{"formula": "Cu8NiV7O32", "sg": "#8", "xc": "r2SCAN+U+rVV10", "largest atomic moment [μB]": 0.69, "magnetisation [T]": 0.00, "lead of parallel spins over the best other order [meV per magnetic atom]": -5}
{"formula": "Cs2MnF6", "sg": "Fm-3m", "xc": "r2SCAN+U", "remark": "the magnetic order is undecided", "largest atomic moment [μB]": 2.50, "magnetisation [T]": 0.20, "lead of parallel spins over the best other order [meV per magnetic atom]": 0.0}
{"formula": "TiVO4", "sg": "#7", "xc": "r2SCAN+U+rVV10", "largest atomic moment [μB]": 0.75, "magnetisation [T]": 0.19, "lead of parallel spins over the best other order [meV per magnetic atom]": 1.4}
{"formula": "V8Tc", "sg": "#148", "xc": "DFT (r2SCAN)", "remark": "the magnetic order is undecided", "largest atomic moment [μB]": 0.47, "magnetisation [T]": 0.13, "size of the spin polarisation at Fermi level [%]": 11}
{"formula": "Sc6O", "sg": "#162", "xc": "DFT (r2SCAN)", "largest atomic moment [μB]": 0.19, "magnetisation [T]": 0.00, "size of the spin polarisation at Fermi level [%]": 0.00, "lead of parallel spins over the best other order [meV per magnetic atom]": -4.5}
{"formula": "SmYFe6", "sg": "#160", "xc": "DFT (r2SCAN)", "remark": "4f moments left out", "largest atomic moment [μB]": 2.72, "magnetisation [T]": 1.22, "size of the spin polarisation at Fermi level [%]": 64, "lead of parallel spins over the best other order [meV per magnetic atom]": 43}
{"formula": "Ca24Co5TiO36", "sg": "#147", "xc": "r2SCAN+U", "remark": "the magnetic order is undecided", "largest atomic moment [μB]": 1.06, "magnetisation [T]": 0.01, "lead of parallel spins over the best other order [meV per magnetic atom]": -1}
{"formula": "Na2MnGeO4", "sg": "#7", "xc": "r2SCAN+U", "largest atomic moment [μB]": 4.04, "magnetisation [T]": 0.00, "lead of parallel spins over the best other order [meV per magnetic atom]": -1}
{"formula": "Sr24Ca7MnO32", "sg": "#160", "xc": "PBE0", "remark": "the magnetic order is undecided", "largest atomic moment [μB]": 4.06, "magnetisation [T]": 0.06}
{"formula": "La8YCu7O24", "sg": "#221", "xc": "r2SCANh", "largest atomic moment [μB]": 0.95, "magnetisation [T]": 0.05}
{"formula": "Sc2Mn3Ir", "sg": "#12", "xc": "DFT (r2SCAN)", "largest atomic moment [μB]": 3.39, "magnetisation [T]": 0.27, "size of the spin polarisation at Fermi level [%]": 0.00}
{"formula": "D03 Fe3Co", "xc": "DFT (r2SCAN)", "largest atomic moment [μB]": 2.87, "magnetisation [T]": 2.49, "size of the spin polarisation at Fermi level [%]": 21, "lead of parallel spins over the best other order [meV per magnetic atom]": 289, "experiment": "Fe3Co (phase not stated): saturation magnetisation 2.504 T (298 K)"}